{"formula": "Mn4WTa", "sg": "P-3m1, No. 164", "xc": "r2SCAN meta-GGA", "volume [Å³/atom]": 14}
{"formula": "CuLi2H3", "sg": "C2/c, No. 15", "xc": "r2SCAN meta-GGA", "nearest neighbours (Cu–H) [Å]": 1.60, "nearest neighbours (Li–H) [Å]": 1.98}
{"formula": "ZnNiCoHf", "sg": "F-43m, No. 216", "xc": "r2SCAN meta-GGA", "formation energy [eV/atom]": -0.4}
{"formula": "CaSr2As2", "sg": "P-3m1, No. 164", "xc": "r²SCAN+rVV10 shifted to the HSE06 gap", "refractive index at long wavelengths": 2.84, "electronic permittivity": 8.07, "refractive index at 589 nm": 3.63, "birefringence at long wavelengths": 0.086, "birefringence at 589 nm": 0.523, "onset of direct absorption at 1 per μm [eV]": 1.73}